Q: What does GGA-PBEsol give for a slab cut parallel to the (001) plane of ZnZr2C (~9 Å thick, indexed on the ordered crystal's axes, outermost Zn replaced by Cd)?
A: The mean nearest-neighbor separation is 2.366 Å, the geometric thickness (center to center of the outermost atoms) is 7.200 Å and the nearest-neighbor distance between a substituted site and the rest of the film is 2.905 Å.

Q: What does HSE give for a (100) slab of α-cristobalite GeO2 (thickness t = 12.5 Å)?
A: The mean nearest-neighbor separation is 1.740 Å, the slab thickness d between the centres of the outermost atoms is 9.557 Å and the minimum atomic pair distance r_min is 1.717 Å.

Q: What does r²SCAN give for a (010) slab of orthorhombic PtGeS [Pca21] (thickness t = 11.8 Å)?
A: The mean nearest-neighbor separation is 2.323 Å, the slab thickness d between the centres of the outermost atoms is 9.405 Å and the minimum atomic pair distance r_min is 2.285 Å.

Task: estimate the r²SCAN result for a (110) slab of orthorhombic SnCu2S2Se [Cmc21] (thickness t = 17.3 Å).
Answer: mean nearest-neighbor separation 2.317 Å, slab thickness d between the centres of the outermost atoms 15.68 Å and minimum atomic pair distance r_min 2.188 Å

Q: What does r²SCAN give for a (10-10) slab of hexagonal AlCu5 [P-62m] (thickness t = 11.5 Å)?
A: The mean nearest-neighbor separation is 2.489 Å, the slab thickness d between the centres of the outermost atoms is 10.04 Å and the minimum atomic pair distance r_min is 2.458 Å.

Task: estimate the r²SCAN result for a (11-20) slab of hexagonal PdMg3 [P63/mmc] (thickness t = 4.6 Å).
Answer: mean nearest-neighbor separation 2.659 Å, slab thickness d between the centres of the outermost atoms 2.942 Å and minimum atomic pair distance r_min 2.562 Å

Q: What does r²SCAN give for a (110) slab of tetragonal RuTaHf2 [P4/mmm] (thickness t = 11.3 Å)?
A: The mean nearest-neighbor separation is 2.768 Å, the slab thickness d between the centres of the outermost atoms is 9.160 Å and the minimum atomic pair distance r_min is 2.675 Å.

Task: estimate the HSE result for a (110) slab of tetragonal ordered Cd0.5Hg0.5S [I-42d] (thickness t = 4.1 Å).
Answer: mean nearest-neighbor separation 2.458 Å, slab thickness d between the centres of the outermost atoms 2.424 Å and minimum atomic pair distance r_min 2.452 Å